At the HSEsol level, TaMoSi2C4 (P3m1) shows an electronic density of states near the Fermi level (within about 0.4 eV) of 0.290 states/eV per atom.
According to HSE, Mo2V4SrBaO16 (C2/m, monoclinic) (remark: doubtful: it includes the strain energy of another functional's geometry) has a ΔH_mix relative to BaV2MoO8 (P-3m1) and SrV2MoO8 (P-3m1) of 1.475 meV/atom.
According to MACE-MPA-0 (machine-learned potential), Ta3NbRu4 (I4/mmm) has a V/N of 16.0 Å³/atom.
According to HISS, the (100) surface of Ag2GeSSe2 (Cmc2_1, orthorhombic) (6.1 Å thin film) (remark: doubtful: this k-mesh is coarse for a metal) has an electron affinity of 3.83 eV.
According to PBEsol+SOC, Al3MnY3Si2 (P-62m, hexagonal) (remark: not the ground state) has a net magnetic moment μ of 0.20 μ_B/atom.
According to r²SCAN+SOC, Pd_Pt (site 2 of 3) in Cu4Pt5Mo (P4/mmm, tetragonal) (10% Pd-doped) has an electronic density of states near the Fermi level (within about 0.4 eV) of 0.801 states/eV per atom.
According to SevenNet-0 (machine-learned potential), In4AuRh (P4/mmm, tetragonal) has a lowest zone-center optical phonon frequency (negative if imaginary) of 56.79 cm-1.
According to HSEsol, the (100) surface of Cu2GeS2Te (Imm2, orthorhombic) (5.9 Å thin film) (remark: doubtful: it includes the strain energy of another functional's geometry) has a γ_surf of 0.49 J/m².
At the r²SCAN+SOC level, Pb_In (site 1 of 2) in In3AuMg12 (P4/mmm, tetragonal) (site fraction 1/6) shows an electronic density of states near the Fermi level (within about 0.4 eV) of 0.390 states/eV per atom.
According to PBEsol+DMFT, Zn_Co in full-Heusler GaCo2V (site fraction 1/16) has a maximum long-time d-shell magnetic moment in the paramagnetic phase of 0.636 Bohr magnetons and a maximum equal-time d-shell moment of 1.859 Bohr magnetons.
According to r²SCAN, V_Bi× (11-fold site) in Bi2Ba4O (P2_1/m, monoclinic) (28-atom host supercell) has a net spin magnetic moment per cell of 1 Bohr magnetons and a largest local magnetic moment (spin contribution) of 0.034 Bohr magnetons.
At the vdW-DF2 level, the (100) surface of InZrSc (I4mm, tetragonal) (8.2 Å thin film) shows a work function φ of 3.49 eV.